Calculated properties

compound & space group & system & theory & remark & result & experiment \\
\hline
Ta7Zr & P4/mmm & - & HSE06 & - & minimum optical phonon frequency ω_min at the Γ point (imaginary modes negative) 52.83 cm⁻¹ & - \\
dihafnium silicide (Hf2Si) & I4/mcm & +1.2% biaxial strain parallel to (001) & HSE06 & without LO-TO splitting & highest phonon wavenumber at q = 0 (without LO–TO splitting) 340 cm⁻¹ & - \\
In2PAs & R3m & +3% biaxial strain in the (0001) plane, other dimensions held & GGA-PBEsol & without LO-TO splitting & highest phonon wavenumber at q = 0 (without LO–TO splitting) 301 cm⁻¹ & - \\
PtIrNiCr & Pmmm & - & GGA-PBEsol & without LO-TO splitting & highest phonon wavenumber at q = 0 (without LO–TO splitting) 247 cm⁻¹ & - \\
Al4CO4 & Cmc21 & +1% biaxial strain in the (001) plane, other dimensions held & r²SCAN+D3(BJ)-ATM & - & E_strained − E_unstrained 2.589 meV/atom; direction-averaged in-plane stress σip (positive for tension) 3.313 GPa & - \\
Ga2In2PAs3 & R3m & pressurized to 1 GPa & r²SCAN & - & minimum optical phonon frequency ω_min at the Γ point (imaginary modes negative) 39.49 cm⁻¹ & - \\
La2C2N4ClF & Pm & - & r²SCAN & - & minimum optical phonon frequency ω_min at the Γ point (imaginary modes negative) 79.73 cm⁻¹; average ε∞ 4.123; directionally averaged long-wavelength refractive index 2.031 & - \\
Cu5Co4 & I4/mmm & - & GGA-PBEsol & - & density ρ 9.365 g/cm³; ⟨dNN⟩ 2.468 Å; a-axis length 7.435 Å; lattice parameter c 3.550 Å; average of the 12 shortest interatomic distances from the Cu site 2.491 Å & - \\
RhIr2Ru3Mo2 & Amm2 & - & GGA-PBEsol & - & Debye temperature ΘD from the average sound velocity 517.1 K & - \\
SnInTi6 & P-6m2 & - & MACE-MPA-0 (machine-learned potential) & - & B0 116 GPa & - \\
Ru2NbTi & P4/mmm & +1.2% [100]/[001] shear strain & WC & - & electronic density of states near the Fermi level (within about 0.2 eV) 1.069 states/eV per atom; mean Fermi speed 3.124 10⁵ m/s & - \\
sodium fluoride (NaF) & P63/mmc & - & PET-OMat-S+D3(BJ) (machine-learned potential) & - & κl,avg (300 K) 15.02 W/(m K); κ_lat ⊥ c at 300 K 11.06 W/(m K); lattice thermal conductivity κL along c at 300 K 22.93 W/(m K); Tr(κL)/3 at 300 K with zero isotopic mass variance 15.02 W/(m K) & NaF (Fm-3m): thermal conductivity = 240 W/(cm K) (single crystal, low-temperature peak maximum of an exceptionally pure crystal), thermal conductivity = 10.5 W/(m K) (polycrystal, 273 K, pressed compact), thermal conductivity = 10.5 W/(m K) (273 K, sample pressed at 8000 atm) \\